DFT results

[optB88-vdW//rev-vdW-DF2] CCCHCHCHCHCHCO/Cu(111) (remark: the same calculation in rev-vdW-DF2 missed its lab check): formation energy (against CH4(g), H2O(g) and H2(g)) = 11.78 eV
[r2SCAN+rVV10] (110) surface of rock salt (Fm-3m) MgO, bare, lowest termination found (remark: not checked against measurements): surface energy = 2.70 J/m²
[rev-vdW-DF2] pristine m-WO3(001), ordered monolayer of the thiol C10H5F17S (R-SH → RS* + H*, R = 1H,1H,2H,2H-perfluorodecyl, H* on a surface anion), surface density 3.69 molecules per nm², 2 in each cell (remark: this kind of calculation missed its lab check; such changes were mostly too negative; protons moved, so the layer isn't quite the equation's product): change in work function on coating (the step in the vacuum level, with no band bending) = -0.46 eV
[G0W0 from r2SCAN + r2SCAN relaxation energies] HfSiO4 in I41/amd, S on O's site (remark: a charge may not be stable; the host's gap may be too narrow; the carriers probably lie mostly on the host's atoms; not converged with the cell's size; not checked against measurements): transition level above valence band (+1/0) = 1.91 eV
[LAK on r2SCAN geometries] amorphous In-Ga-Zn-O (In:Ga:Zn = 1:4:1), Ga atom (bonded to 4 O at 1.84 to 1.89 Å) (the lower in coupling of 2 such), defect-free, melt-quenched sample 2 (remark: such values missed their lab check; a learned potential made the glass): quadrupole coupling C_Q of ⁷¹Ga = -17.6 MHz
[GGA-PBEsol] IrIn2 in Fddd, crystal structure from r²SCAN, cell edges a, b, c in order of increasing length: ballistic conductance per area (across the (111) plane) = 0.556 ×10¹⁵ S/m²
[r²SCAN] amorphous In-Ga-Zn-O (In:Ga:Zn = 3:2:1), O atom (bonded to 1 In, 1 Ga and 2 Zn; 2.99 Å from the defect) at an O vacancy holding one H (charge -1; as H on metal; the missing O was bonded to 2 In and 2 Ga; nearest metals Ga at 2.0 Å, In at 2.1 Å, In at 2.2 Å, Ga at 2.2 Å and In at 3.5 Å) (remark: not checked against measurements; a learned potential made the glass; metals trap two of the electrons, and in HSE06 such forms are almost never as stable as charge +1; without the cell's charged background, about 0.2 eV higher per unit of positive charge; with the core hole its sign may differ): initial-state O 1s binding-energy shift (relative to its element's mean in the defect-free film) = 0.13 eV, initial-state O 1s binding-energy shift (relative to the same atom without the defect) = 0.02 eV
[DD-RSH-CAM] GeSi3 in P-4m2, interstitial Mo, an ordered alloy (remark: a lower state may be missing; this method missed its lab check on levels): zero phonon line (electron capture at charge +1) = 0.61 eV, relaxation energy (electron capture at charge +1) = 0.06 eV, emission peak if radiative (electron capture at charge +1) = 0.56 eV, emission width at 300 K (electron capture at charge +1) = 0.13 eV
[transition-state theory with Eckart tunneling on PBE0-D3(BJ)//ωB97X-D3(BJ)] gas-phase abstraction Cu(iPr-amd) + H → Cu(CH3CH(CH3)NC(CH3)NC(CH3)CH3) + H2, iPr-amd: N,N'-diisopropylacetamidinate (remark: not checked against measurements; in ωB97M-V at 300 °C it's limited by collisions, so only an upper bound; overstated, as the saddle lies below the reactants): log10 of the rate constant in cm³ molecule⁻¹ s⁻¹ (100 °C, high-pressure limit) = -8.7, log10 of the rate constant in cm³ molecule⁻¹ s⁻¹ (200 °C, high-pressure limit) = -8.6, log10 of the rate constant in cm³ molecule⁻¹ s⁻¹ (300 °C, high-pressure limit) = -8.6, log10 of the rate constant in cm³ molecule⁻¹ s⁻¹ (400 °C, high-pressure limit) = -8.5
[rev-vdW-DF2] reaction Cu(acac)2* → Cu(acac)* + acac* on Al-terminated θ-CuAl2(001) precovered with 2.7 CH3CH(CH2)CH3 per nm², 1.83 nm² cell, acac: acetylacetonate (remark: the surface itself rearranges; the layer rearranges into a higher form than its reference, and a lower one may exist; the search may have missed a lower arrangement of the layer): Cu-O distance in the transition state (breaking bond) = 3.40 Å, magnitude of the transition state's imaginary frequency (rigid slab) = 22 cm-1, net Bader charge on the adsorbate in the transition state = -3.80 e
[one-shot HSE06 on r2SCAN+rVV10 orbitals and geometries] m-Hf0.5Zr0.5O2 (-111) slab in vacuum (P21/c, 5 cation layers), alternating planes of hafnium and zirconium, uptake of 1 HF per 44 Å² cell on each face (remark: this method missed its lab check; sensitive to the arrangement of H; the k-mesh can miss a band edge): ionisation energy (from the bulk band edge, face with the higher vacuum level) = 7.56 eV, ionisation energy (from the bulk band edge, face with the lower vacuum level) = 7.48 eV
[r2SCAN on HSE06 geometries] zinc-blende GaP in F-43m, interstitial Ga, charge +2, spin 1/2, about Td symmetry, nucleus: Ga with 4 P at 2.41 Å and 6 Ga at 2.87 Å, part of the defect and with the most spin: net spin on the atom (in its Voronoi cell) = 0.216 electrons
[r2SCAN+rVV10//rev-vdW-DF2] surface reaction MoO2I2(ads) + AlH2(ads) → AlH2I(ads) + MoO2I(ads) on Mo(110) (remark: this method puts whole depositions too far uphill; a bond is so stretched that an adsorbate may be little more than its pieces): reaction energy (each species adsorbed separately) = -0.09 eV
[LAK on r2SCAN geometries] a-InGaZnO4 at a low density of 5.53 g/cm³, Ga atom (neighbours O at 1.78, 1.86 and 1.89 Å; nearest metal In at 2.89 Å; 1.71 Å from the defect) with the most spin in its sphere at an O vacancy (charge +1; the missing O was bonded to 1 In and 2 Ga; nearest metals Ga at 1.7 Å, In at 1.8 Å, Ga at 2.5 Å, Zn at 3.4 Å and In at 3.4 Å) (remark: a learned potential made the glass; this form is never the stable one in HSE06): net s spin on the atom (in its PAW sphere) = 0.063 electrons, net p spin on the atom (in its PAW sphere) = 0.085 electrons, net d spin on the atom (in its PAW sphere) = 0.013 electrons
[r2SCAN + spin-orbit coupling] Li2AuGe in F-43m, r2SCAN-relaxed structure: mean Fermi velocity = 10.2 ×10⁵ m/s
[GGA-PBEsol] the Σ53 (950)[001] symmetric tilt grain boundary in bcc Ta (remark: not checked against measurements; may depend on the cell's size): work of separation = 4.05 J/m²
[r2SCAN ΔSCF] zinc-blende Si0.5Ge0.5, yttrium replacing silicon, an ordered alloy, charge +1, atom: Y with 4 Ge at 2.70 to 2.86 Å and 4 Si at 3.41 to 3.42 Å, part of the defect (remark: such values missed their lab check, which had only other elements; one k-point can split like atoms by about 0.3 eV): core-level Y 3d binding-energy shift (relative to Y on Si's site at charge -1) = 0.38 eV, initial-state part of the Y 3d shift (relative to Y on Si's site at charge -1) = 0.43 eV, final-state (screening) part of the Y 3d shift (relative to Y on Si's site at charge -1) = -0.05 eV
[HSE06-D3(BJ)//r2SCAN+rVV10] otherwise H-covered 4H-SiC(000-1), reaction C2H2(g) → C2H2* (addition to dangling bonds; one C atom bonds to the bare site) at a bare C atom, a neighbouring C bears H, 0.98 nm² cell (remark: not checked against measurements): adsorption energy before reaction (negative if bound) = -0.28 eV, reaction energy (from the separated reactants to the product) = -1.50 eV
[CCSD(T)//ωB97X-D3(BJ)] gas-phase dissociative ionization e⁻ + SnMe2Cl2 → SnMeCl2 + CH3⁺ + 2 e⁻ (remark: not checked against measurements): thermochemical threshold energy at 0 K = 12.76 eV
[r2SCAN+rVV10] a free-standing (011) film of 8 cation layers cut from polar orthorhombic (Pca21) HfO2, polar axis c, at +3% biaxial strain, bare, faces named by its polarization as cut (remark: not checked against measurements): energy of the equally strained crystal that it was cut from relative to the bulk monoclinic (P21/c) phase without strain = 113.9 meV per cation
[r2SCAN+rVV10] bare (111)-oriented bixbyite In2O3 surface, etch step CF4(g) → CF3 (on 1 O) + F (on 2 In) (CF4 breaking its C-F bond), cell area 1.78 nm²: change in the cell's outward dipole (with the products adsorbed, from the surface before the step) = -0.27 e Å
[r2SCAN+rVV10//rev-vdW-DF2] the reaction SiCH3* → CH3* + Si* on Si-terminated tetragonal MoSi2(112) (remark: the same calculation in rev-vdW-DF2 missed its lab check; the surface itself rearranges): activation barrier from the adsorbed reactant = 1.13 eV
[r2SCAN+rVV10 with PBEsol's Born charges and ε∞] rutile TiO2 with 2 Ga for Ti and 1 O vacancy in 8 formula units, lowest arrangement found, (101) film clamped to the lattice of RuO2, space group P1, the ideal rutile cell's axes, single domain at 0 K and fixed strain (remark: this method missed its lab check; for one orientation of the dopants; undoped rutile TiO2 comes out much too soft): permittivity between fields of ±1 MV/cm (normal to the film) = 74.6, polarization induced by 1 MV/cm (normal to the film, in the stiffer sense) = 6.17 μC/cm², energy density stored at 1 MV/cm (normal to the film, in the stiffer sense) = 3.03 J/cm³
[LAK + Boltzmann transport] Pd/Si-terminated Fe2P-type Pd2Si(0001) with a flat, clean surface, cut with its top layer 1.75 Å above the next (Pd/Si) layer, termination variant 2, primitive surface cell (remark: the same calculation in r2SCAN missed its lab check on pure metals): diffuseness 1 - p of electron scattering (share of drift momentum lost, 0 if specular) = 0.114, added resistivity times thickness per surface of a thick film = 5.48 μΩ cm nm, diffuseness 1 - p of electron scattering (share of drift momentum lost, 0 if specular) (before relaxation) = 0.094, added resistivity times thickness per surface of a thick film (if it were fully diffuse) = 48.09 μΩ cm nm
[r²SCAN] amorphous In-Ga-Zn oxide (In:Ga:Zn = 1:2:1), 12 O atoms (those within 4 Å of the defect) at interstitial H (charge -1; as H on metal; nearest metals Zn at 1.7 Å, Ga at 1.9 Å, Zn at 2.6 Å, Ga at 2.9 Å and In at 3.0 Å) (remark: not checked against measurements; a learned potential made the glass; usually not the lowest form at this charge; includes a lasting rearrangement of the glass; without the cell's charged background, about 0.2 eV higher per unit of positive charge): mean initial-state O 1s binding-energy shift (relative to the same atoms without the defect) = -0.15 eV
[B2GP-PLYP-D3(BJ)//ωB97X-D3(BJ)] gaseous GaMe2(NiPr2), name: (diisopropylamido)dimethylgallium (remark: not checked against measurements): adiabatic ionization energy = 7.01 eV
[r²SCAN] interstitial nitrogen at the (211) twin boundary in C11b WSi2, area per solute atom of 0.85 nm² (remark: not checked against measurements): Rice-Wang change in the work of separation per solute atom (negative if embrittling) (solute at its most stable site on either fracture surface) = -1.78 eV, change in the work of separation per area (solute at its most stable site on either fracture surface) = -0.33 J/m², free-surface segregation energy from an interstitial site in bulk WSi2 (negative if bound) (solute at its most stable site on either fracture surface) = -4.10 eV
[ωB97M-V/SMD//B3LYP-D4 with 12 explicit outer waters] HfCl(OH)5²⁻ (aq), oct., spin mult. 1: total intrinsic atomic orbital charge on the outer waters = -0.64 e
[r2SCAN+rVV10] pristine (100) surface of TiN, inhibitor layer of trichloro(propyl)silane (bound by Si(nPr)Cl3 → SiC3H7Cl2* + Cl*), supercell area 1.78 nm², surface density 0.6 molecules per nm² (remark: its electronic state is in doubt): work function = 3.57 eV
[HSE] O_Sn defect in a free-standing SnO monolayer: highest stable charge = 1 e, lowest stable charge = -2 e
[PBEsol ΔSCF on r2SCAN+rVV10 geometries] (101) surface of α-cristobalite SiO2 with a single-silanol density of 4.9 nm⁻², N atom (in C9H27N3Sn; bonded to 2 C and Sn) of reacted Sn(iPr)(NMe2)3 (turned into C9H27N3Sn (with H2 from the slab, on O)), adsorbed at a surface density of 0.61 × 10¹⁴ per cm² (remark: not checked against measurements; other products may be lower): core-level N 1s binding-energy shift (relative to N bonded to 2 C and Sn in gaseous Sn(iPr)(NMe2)3) = 0.76 eV
[GGA-PBEsol] O at the Σ13 (31-40)[0001] symmetric tilt grain boundary in hcp Ru, one solute atom per 0.83 nm² (remark: only its sign in r2SCAN was checked against measurements): Rice-Wang change in the work of separation per solute atom (negative if embrittling) (solute left where the cleavage finds it) = -2.21 eV